Simulation summary

Calculations on an interstitial iron atom in monoclinic Ga2O3 (charge state +1, 3 unpaired electrons, free-carrier scattering neglected, defect concentration 1 × 10²⁰ cm⁻³, T = 300 K, RTA) with PBEsol (partly with r2SCAN force constants) + T-matrix and Boltzmann transport (remark: the same calculation in r2SCAN missed its lab check on dopants that give free carriers; the defect's scattering is probably a little low; leaves out scattering by the defect's spin or reorientation; rough, as an atom is too loosely held to be harmonic) yield a 50% accumulation frequency of the lattice thermal conductivity of 2.1 THz and a phonon mean free path at 50% cumulative thermal conductivity of 53 nm. Calculations on hafnium-site niobium in m-HfO2 (defect charge +1, conc. 1E20 cm-3, temp. 300 K, relaxation-time approx., w/o free-carrier scattering) with HSE06 (partly with r2SCAN force constants) + T-matrix and Boltzmann transport (remark: the same calculation in r2SCAN missed its lab check on dopants that give free carriers; the defect's scattering is probably a little low; the host's anharmonic force constants fit less well than usual) yield a 50% accumulation frequency of the lattice thermal conductivity of 2.3 THz and a phonon mean free path at 50% cumulative thermal conductivity of 42 nm. Calculations on a substitutional germanium dopant in diamond (C) (defect charge q = 0, n_def = 1 × 10^20 cm^-3, T = 300 K, RTA solution) with r2SCAN + T-matrix and Boltzmann transport (remark: this method missed its lab check) yield a 50% accumulation frequency of the lattice thermal conductivity of 6.7 THz and a phonon mean free path at 50% cumulative thermal conductivity of 220 nm. With r2SCAN + T-matrix and Boltzmann transport, we obtain for aluminum-site sodium in α-Al2O3 (defect charge -2, conc. 1E20 cm-3, temp. 300 K, relaxation-time approx., w/o free-carrier scattering) (remark: this method missed its lab check on dopants that give free carriers; the defect's scattering is probably a little low) a 50% accumulation frequency of the lattice thermal conductivity of 4.5 THz and a phonon mean free path at 50% cumulative thermal conductivity of 59 nm. Calculations on Sn on C's site in 3C-SiC (space group F-43m) (neutral, 1e20 defects/cm³, 300 K, relaxation-time approximation) with r2SCAN + T-matrix and Boltzmann transport (remark: this method missed its lab check; may not be converged in the phonon mesh) yield a 50% accumulation frequency of the lattice thermal conductivity of 2.1 THz and a phonon mean free path at 50% cumulative thermal conductivity of 1400 nm. With PBEsol (partly with r2SCAN force constants) + T-matrix and Boltzmann transport, we obtain for a substitutional magnesium dopant in Si (defect charge -2, conc. 1E20 cm-3, temp. 300 K, relaxation-time approx., w/o free-carrier scattering) (remark: the same calculation in r2SCAN missed its lab check on dopants that give free carriers) a 50% accumulation frequency of the lattice thermal conductivity of 1.5 THz and a phonon mean free path at 50% cumulative thermal conductivity of 1500 nm. With PBEsol (partly with r2SCAN force constants) + T-matrix and Boltzmann transport, we obtain for P on Al's site in zinc-blende AlAs (space group F-43m) (charge +2, no free-carrier scattering, 1e20 defects/cm³, 300 K, relaxation-time approximation) (remark: the same calculation in r2SCAN missed its lab check on dopants that give free carriers; the defect's scattering is probably a little low) a 50% accumulation frequency of the lattice thermal conductivity of 1.6 THz and a phonon mean free path at 50% cumulative thermal conductivity of 460 nm. Calculations on magnesium-site lanthanum in MgO (defect charge +1, conc. 1E20 cm-3, temp. 300 K, relaxation-time approx., w/o free-carrier scattering) with HSE06 (partly with r2SCAN force constants) + T-matrix and Boltzmann transport (remark: the same calculation in r2SCAN missed its lab check on dopants that give free carriers; the defect's scattering is probably a little low) yield a 50% accumulation frequency of the lattice thermal conductivity of 6.2 THz and a phonon mean free path at 50% cumulative thermal conductivity of 21 nm. With PBEsol (partly with r2SCAN force constants) + T-matrix and Boltzmann transport, we obtain for oxygen-site selenium in GaInO4Zn (space group R3m) (ordered configuration, O site (1 Ga, 3 Zn neighbors), charge state q = 0, n_def = 1 × 10²⁰ cm⁻³, T = 300 K, BTE-RTA) (remark: the same calculation in r2SCAN missed its lab check; the real, disordered material conducts heat much less well) a 50% accumulation frequency of the lattice thermal conductivity of 1.3 THz and a phonon mean free path at 50% cumulative thermal conductivity of 230 nm. Calculations on Ti on Al's site in wurtzite AlN (space group P63mc) (neutral, 1 unpaired electron, 1e20 defects/cm³, 300 K, relaxation-time approximation) with HSE06 (partly with r2SCAN force constants) + T-matrix and Boltzmann transport (remark: the same calculation in r2SCAN missed its lab check; leaves out scattering by the defect's spin or reorientation) yield a 50% accumulation frequency of the lattice thermal conductivity of 3.5 THz and a phonon mean free path at 50% cumulative thermal conductivity of 390 nm. Calculations on an interstitial zinc atom in GaP (defect charge +2, conc. 1E20 cm-3, temp. 300 K, relaxation-time approx., w/o free-carrier scattering) with PBEsol (partly with r2SCAN force constants) + T-matrix and Boltzmann transport (remark: the same calculation in r2SCAN missed its lab check on dopants that give free carriers; the defect's scattering is probably a little low) yield a 50% accumulation frequency of the lattice thermal conductivity of 1.3 THz and a phonon mean free path at 50% cumulative thermal conductivity of 640 nm. Calculations on gallium-site sodium in AsGa (defect charge -2, conc. 1E20 cm-3, temp. 300 K, relaxation-time approx., w/o free-carrier scattering) with PBEsol (partly with r2SCAN force constants) + T-matrix and Boltzmann transport (remark: the same calculation in r2SCAN missed its lab check on dopants that give free carriers; the defect's scattering is probably a little low; rough, as an atom is too loosely held to be harmonic) yield a 50% accumulation frequency of the lattice thermal conductivity of 2.0 THz and a phonon mean free path at 50% cumulative thermal conductivity of 74 nm. With PBEsol (partly with r2SCAN force constants) + T-matrix and Boltzmann transport, we obtain for boron-site magnesium in zinc-blende BP (space group F-43m) (defect charge -1, conc. 1E20 cm-3, temp. 300 K, relaxation-time approx., w/o free-carrier scattering) (remark: the same calculation in r2SCAN missed its lab check on dopants that give free carriers) a 50% accumulation frequency of the lattice thermal conductivity of 2.8 THz and a phonon mean free path at 50% cumulative thermal conductivity of 840 nm. Calculations on the N vacancy in InN (defect charge +3, conc. 1E20 cm-3, temp. 300 K, relaxation-time approx., w/o free-carrier scattering) with HSE06 (partly with r2SCAN force constants) + T-matrix and Boltzmann transport (remark: the same calculation in r2SCAN missed its lab check on dopants that give free carriers; the defect's scattering is probably a little low; a lower structure may have been missed; this charge state may not be the stable one) yield a 50% accumulation frequency of the lattice thermal conductivity of 1.4 THz and a phonon mean free path at 50% cumulative thermal conductivity of 310 nm. Calculations on Ti on Al's site in zinc-blende AlP (space group F-43m) (charge +1, no free-carrier scattering, 1e20 defects/cm³, 300 K, relaxation-time approximation) with HSE06 (partly with r2SCAN force constants) + T-matrix and Boltzmann transport (remark: the same calculation in r2SCAN missed its lab check on dopants that give free carriers; the defect's scattering is probably a little low) yield a 50% accumulation frequency of the lattice thermal conductivity of 2.4 THz and a phonon mean free path at 50% cumulative thermal conductivity of 240 nm. Calculations on zirconium-site indium in monoclinic O2Zr (defect charge -1, conc. 1E20 cm-3, temp. 300 K, relaxation-time approx., w/o free-carrier scattering) with HSE06 (partly with r2SCAN force constants) + T-matrix and Boltzmann transport (remark: the same calculation in r2SCAN missed its lab check on dopants that give free carriers; the defect's scattering is probably a little low; the host's anharmonic force constants fit less well than usual) yield a 50% accumulation frequency of the lattice thermal conductivity of 2.7 THz and a phonon mean free path at 50% cumulative thermal conductivity of 31 nm. Calculations on an interstitial oxygen atom in cubic BN (defect charge -2, conc. 1E20 cm-3, temp. 300 K, relaxation-time approx., w/o free-carrier scattering) with r2SCAN + T-matrix and Boltzmann transport (remark: this method missed its lab check on dopants that give free carriers; the defect's scattering is probably a little low) yield a 50% accumulation frequency of the lattice thermal conductivity of 4.8 THz and a phonon mean free path at 50% cumulative thermal conductivity of 890 nm. With PBEsol (partly with r2SCAN force constants) + T-matrix and Boltzmann transport, we obtain for indium-site scandium in bixbyite In2O3 (space group Ia-3) (RTA solution at 300 K, 1×10²⁰ uncharged defects per cm³ on C2 indium positions) (remark: the same calculation in r2SCAN missed its lab check) a 50% accumulation frequency of the lattice thermal conductivity of 1.5 THz and a phonon mean free path at 50% cumulative thermal conductivity of 120 nm. With HSE06 (partly with r2SCAN force constants) + T-matrix and Boltzmann transport, we obtain for Ge on Si's site in beta-Si3N4 (space group P63/m) (neutral, 1e20 defects/cm³, 300 K, relaxation-time approximation) (remark: the same calculation in r2SCAN missed its lab check; this method makes the pure crystal's conductivity far too high) a 50% accumulation frequency of the lattice thermal conductivity of 3.4 THz and a phonon mean free path at 50% cumulative thermal conductivity of 370 nm. With HSE06 (partly with r2SCAN force constants) + T-matrix and Boltzmann transport, we obtain for nitrogen-site sulfur in GaN (defect charge +1, conc. 1E20 cm-3, temp. 300 K, relaxation-time approx., w/o free-carrier scattering) (remark: the same calculation in r2SCAN missed its lab check on dopants that give free carriers; the defect's scattering is probably a little low) a 50% accumulation frequency of the lattice thermal conductivity of 2.3 THz and a phonon mean free path at 50% cumulative thermal conductivity of 790 nm. Calculations on tin-site tungsten in rutile O2Sn (space group P42/mnm) (defect charge +2, conc. 1E20 cm-3, temp. 300 K, relaxation-time approx., w/o free-carrier scattering) with HSE06 (partly with r2SCAN force constants) + T-matrix and Boltzmann transport (remark: the same calculation in r2SCAN missed its lab check on dopants that give free carriers; the defect's scattering is probably a little low; the change in the bonds probably reaches beyond the atoms calculated) yield a 50% accumulation frequency of the lattice thermal conductivity of 2.6 THz and a phonon mean free path at 50% cumulative thermal conductivity of 70 nm. Calculations on aluminum-site silicon in AlSb (defect charge +1, conc. 1E20 cm-3, temp. 300 K, relaxation-time approx., w/o free-carrier scattering) with r2SCAN + T-matrix and Boltzmann transport (remark: this method missed its lab check on dopants that give free carriers; the defect's scattering is probably a little low) yield a 50% accumulation frequency of the lattice thermal conductivity of 1.6 THz and a phonon mean free path at 50% cumulative thermal conductivity of 310 nm. With HSE06 (partly with r2SCAN force constants) + T-matrix and Boltzmann transport, we obtain for indium-site manganese in InP (charge state -1, 5 unpaired electrons, free-carrier scattering neglected, defect concentration 1 × 10²⁰ cm⁻³, T = 300 K, RTA) (remark: the same calculation in r2SCAN missed its lab check on dopants that give free carriers; the defect's scattering is probably a little low; leaves out scattering by the defect's spin or reorientation; the change in the bonds probably reaches beyond the atoms calculated) a 50% accumulation frequency of the lattice thermal conductivity of 1.4 THz and a phonon mean free path at 50% cumulative thermal conductivity of 570 nm. With r2SCAN + T-matrix and Boltzmann transport, we obtain for Ni on B's site in cubic BAs (space group F-43m) (charge -1, 2 unpaired electrons, no free-carrier scattering, 1e20 defects/cm³, 300 K, relaxation-time approximation) (remark: this method missed its lab check on dopants that give free carriers; leaves out scattering by the defect's spin or reorientation) a 50% accumulation frequency of the lattice thermal conductivity of 5.3 THz and a phonon mean free path at 50% cumulative thermal conductivity of 80 nm.